DFT results

Calculations on CeMoO4Cl (space group Pc) with HSE06+D3 (remark: D3 may have made this false) yield a net magnetic moment μ of 0.14 μB/atom.
With RPBE, we obtain for CeTe3 (space group Cmcm) (remark: it relaxed far from the starting structure; in its own antiferromagnetic order) a net magnetic moment μ of 0.00 μB/atom.
With vdW-DF-cx, we obtain for Th7Rh3 (space group P63mc) a net magnetic moment μ of 0.00 μB/atom.
Calculations on fcc Ca (space group Fm-3m) with DFT (PBE) yield a net magnetic moment μ of 0.00 μB/atom.